formula  space group  case  method  remark  result  observed
NiBr2 (nickel(II) bromide)  Pa-3, No. 205  -  PBEsol+DMFT  not the ground state  calculated band gap 3.8 eV  NiBr2 (phase not stated): band gap = 3.5 eV (charge-transfer gap)
C8H9NS  P-1, No. 2  -  vdW-DF3-opt1  -  calculated band gap 2.3 eV  -
Co4Pt3Mn2  C2/m  -3.6% biaxial strain in the (001) plane, other dimensions held  PBEsol  doubtful  magnetization M 0.1 μ_B/atom  -
Ni7AuIn4  P-6m2, No. 187  -  MACE-MPA-0 (machine-learned potential)  -  enthalpy of formation 0.0 eV/atom  -
CsGdCdSe3  Cmcm, No. 63  -  HSE06  doubtful: it includes the strain energy of another functional's geometry  enthalpy of formation -1.5 eV/atom  -
ordered In0.2Ga0.8Sb  Cm, No. 8  -  MACE-MPA-0 (machine-learned potential)  -  lowest zone-center optical phonon frequency (negative if imaginary) 46.06 cm⁻¹  -
Pt2PdMn3  P3m1, No. 156  spin-unpolarized  PBEsol  doubtful  energy relative to the FM-initialized state 29.00 meV per Mn atom  -
ZrRuCo4  F-43m, No. 216  -  SevenNet-0 (machine-learned potential)  -  polycrystalline shear modulus in the Voigt-Reuss-Hill approximation 53.25 GPa; VRH Young's modulus 145.6 GPa; elastic stiffness constant C11 243.7 GPa; elastic stiffness constant C12 151.8 GPa; elastic stiffness constant C44 58.75 GPa; isotropic Poisson ratio (VRH) 0.367  -